formula & symmetry & case & method & remark & calculated largest gap near E_F [eV] \\
\hline
orthorhombic BiInPt₂Ti₂ & Fdd2 & Au_Pt defect, on 1 of 8 sublattice sites & HSE06 & doubtful & 0.749 \\